Compound & Symmetry & Case & Theory & Remark & Isotropic ⁹¹Zr hyperfine coupling a [MHz] \\
\hline
monoclinic zirconium oxide & P2$_1$/c & V$_{O}$–Ca$_{Zr}$, charge +1, spin 1/2, on the O site with 3 Zr at a mean 2.09 Å, about C1 symmetry, nucleus: Zr with 7 O at 2.03 to 2.27 Å, 2.15 Å from the atom with the most spin & HSE06 & this charge is never the stable one; the isotropic part is numerically unsure by about 3 MHz; the isotropic part lacks core polarization & 10.3 \\
ordered Hf$_{0.5}$Zr$_{0.5}$O$_2$ & Pc & Ti$_{Hf}$–Sr$_{Hf}$, polar orthorhombic phase, Hf and Zr in alternate (001) planes, charge -1, spin 1/2, about C1 symmetry, nucleus: Zr with 7 O at 2.02 to 2.40 Å, 2.1 Å from the atom with the most spin & r2SCAN on HSE06 geometries & this charge is never the stable one; the isotropic part is numerically unsure by about 3 MHz; the isotropic part lacks core polarization; in a test radical the isotropic part was over 25% off the all-electron value & 11.4 \\